rhombohedral perovskite lanthanum aluminate, La vacancy, net spin 1 μB at charge -2 and 0 μB at charge -3
functional: r2SCAN
remark: depends on the cell's size
mass-weighted displacement ΔQ between the charge states (-2/-3): 0.44 amu^½ Å
largest displacement of an atom between the charge states (-2/-3): 0.02 Å

zincite (zinc oxide), In-vacancy pair (In_Zn–V_O), net spin 0 μB at charge +3 and 1 μB at charge +2, in a metastable form at charge +3
functional: DD-r2SCAN
remark: one charge is never the lowest (negative U); the pair isn't bound at some charges
mass-weighted displacement ΔQ between the charge states (+3/+2): 8.32 amu^½ Å
largest displacement of an atom between the charge states (+3/+2): 0.70 Å

beta-silicon nitride, Ta interstitial, net spin 3 μB at charge +2 and 2 μB at charge +1
functional: HSE06
mass-weighted displacement ΔQ between the charge states (+2/+1): 0.98 amu^½ Å
largest displacement of an atom between the charge states (+2/+1): 0.09 Å

wurtzite AlN [P63mc], P on N's site, net spin 0 μB at charge +2 and 1 μB at charge +1, in a metastable form at charge +2
functional: HSE06
mass-weighted displacement ΔQ between the charge states (+2/+1): 6.05 amu^½ Å
largest displacement of an atom between the charge states (+2/+1): 0.77 Å

extra In atom at an interstitial site near the amorphous HfO₂/amorphous In₃GaZn₂O₈ interface, 5.3 Å into the amorphous HfO2 from interface 1, bonded to 6 O at charge +3, bonded to 1 Hf + 4 O at charge +1
functional: HSE06
remark: one site in one model; one charge is only metastable; includes a wider rearrangement of the stack; the defect moves or rebonds away from this site; not converged with the cell's size; its depth differs with its charge; this method missed its lab check; includes rebonding
mass-weighted displacement ΔQ between the charge states (+3/+1): 28.6 amu^½ Å

monoclinic HfO2 [P21/c], In on Hf's site next to Lu on Hf's site, net spin 1 μB at charge -1 and 0 μB at charge -2, in a metastable form at charge -2
functional: r2SCAN
remark: one charge is never the lowest (negative U); the pair isn't bound at some charges
mass-weighted displacement ΔQ between the charge states (-1/-2): 2.12 amu^½ Å
largest displacement of an atom between the charge states (-1/-2): 0.11 Å

low quartz (silica), P-O pair (P_Si–Oᵢ), net spin 1 μB at charge 0 and 0 μB at charge -1, in a metastable form at charge 0
functional: DD-r2SCAN
mass-weighted displacement ΔQ between the charge states (0/-1): 4.66 amu^½ Å
largest displacement of an atom between the charge states (0/-1): 0.58 Å

wurtzite gallium nitride, Al-Li pair (Al_Ga–Li_Ga), net spin 3 μB at charge +1 and 2 μB at charge 0
functional: HISS
remark: the same atoms are lower as another defect; the spin is unsure
mass-weighted displacement ΔQ between the charge states (+1/0): 1.96 amu^½ Å
largest displacement of an atom between the charge states (+1/0): 0.16 Å

C [Fd-3m], interstitial C, net spin 1 μB at charge +1 and 0 μB at charge 0
functional: r2SCAN
remark: the spin is unsure; may be a broken-symmetry spin state
mass-weighted displacement ΔQ between the charge states (+1/0): 0.51 amu^½ Å
largest displacement of an atom between the charge states (+1/0): 0.05 Å

argutite (germanium dioxide), Au substitutional on Ge, net spin 0 μB at charge +1 and 1 μB at charge 0, in a metastable form at charge 0
functional: HISS
mass-weighted displacement ΔQ between the charge states (+1/0): 1.42 amu^½ Å
largest displacement of an atom between the charge states (+1/0): 0.16 Å

zinc-blende CdTe [F-43m], vacancy of Te, net spin 1 μB at charge +1 and 0 μB at charge 0
functional: HISS
remark: one charge is never the lowest (negative U)
mass-weighted displacement ΔQ between the charge states (+1/0): 18.63 amu^½ Å
largest displacement of an atom between the charge states (+1/0): 1.43 Å

sinoite (disilicon dinitride oxide), Fe substitutional on Si, net spin 3 μB at charge +1 and 4 μB at charge 0
functional: HSE06
remark: the spin is unsure
mass-weighted displacement ΔQ between the charge states (+1/0): 1.13 amu^½ Å
largest displacement of an atom between the charge states (+1/0): 0.11 Å

an N vacancy near the interface of Si2N2O on Si(001), 0.4 Å into the amorphous Si2N2O from interface 1, at a site bonded to 3 Si
functional: HSE06
remark: one site in one model; one charge is only metastable; this method missed its lab check; includes rebonding
mass-weighted displacement ΔQ between the charge states (+1/0): 10.5 amu^½ Å

Ga_Hf point defect close to the interface of amorphous HfO₂ on amorphous InGaZn₄O₇, 2.1 Å into the amorphous HfO2 from interface 2, at a site bonded to 8 O
functional: HSE06
remark: one site in one model; a metastable level; this method missed its lab check; includes rebonding
mass-weighted displacement ΔQ between the charge states (0/-1): 16.8 amu^½ Å

monoclinic gallium oxide, P substitutional on O, on the O site with 3 Ga neighbours at a mean 1.91 Å, net spin 1 μB at charge 0 and 0 μB at charge -1
functional: DD-r2SCAN
remark: one charge is never the lowest (negative U)
mass-weighted displacement ΔQ between the charge states (0/-1): 3.27 amu^½ Å
largest displacement of an atom between the charge states (0/-1): 0.27 Å

monoclinic zirconia [P2₁/c], Ir substitutional on Zr, net spin 2 μB at charge +1 and 1 μB at charge 0
functional: r2SCAN
remark: the spin is unsure
mass-weighted displacement ΔQ between the charge states (+1/0): 1.69 amu^½ Å
largest displacement of an atom between the charge states (+1/0): 0.12 Å

c-silicon, Ga-Ga pair (Ga_Si–Ga_Si), net spin 1 μB at charge -1 and 0 μB at charge -2
functional: HSE06
remark: the pair isn't bound at some charges
mass-weighted displacement ΔQ between the charge states (-1/-2): 1.69 amu^½ Å
largest displacement of an atom between the charge states (-1/-2): 0.11 Å

bixbyite indium oxide, Y substitutional on In, on the In site with 6 O neighbours at a mean 2.19 Å, net spin 1 μB at charge +1 and 0 μB at charge 0
functional: HSE06
mass-weighted displacement ΔQ between the charge states (+1/0): 2.87 amu^½ Å
largest displacement of an atom between the charge states (+1/0): 0.25 Å